ferroelectric Pca2_1 Hf0.5Zr0.5O2(001) film sandwiched between W(110) electrodes under short-circuit conditions, N = 8 cation planes, ordered solid solution, bcc W coherently strained to the film, abrupt single-domain slab, polarization measured from cubic Fm-3m fluorite, P along bottom→top, one H atom inserted between cation planes 4 and 5 from the bottom, one H per 79 Å² in-plane, neutral cell, planes indexed from the interface the polarization points away from
functional: r2SCAN+rVV10
remark: not checked against measurements
density of states at the Fermi level in cation plane 1: 0.11 per eV per cation
density of states at the Fermi level in cation plane 2: 0.0068 per eV per cation
density of states at the Fermi level in cation plane 3: 0.00039 per eV per cation
density of states at the Fermi level in cation plane 4: 3.3e-05 per eV per cation
density of states at the Fermi level in cation plane 5: 6.2e-05 per eV per cation
density of states at the Fermi level in cation plane 6: 0.00067 per eV per cation

a shorted capacitor of wurtzite Al0.86B0.14N (0001) between V-ended VN(111) electrodes, 8 cation planes thick, ordered alloy with zigzag chains of the rarer cation, rock-salt VN strained to fit the film, single domain, planes counted from the interface that the polarization points away from
functional: r2SCAN+rVV10
remark: not checked against measurements; an interface reacted
density of states at the Fermi level in cation plane 1: 0.013 per eV per cation
density of states at the Fermi level in cation plane 2: 0.00094 per eV per cation
density of states at the Fermi level in cation plane 3: 0.00011 per eV per cation
density of states at the Fermi level in cation plane 4: 1.6e-05 per eV per cation
density of states at the Fermi level in cation plane 5: 2.9e-05 per eV per cation
density of states at the Fermi level in cation plane 6: 0.00030 per eV per cation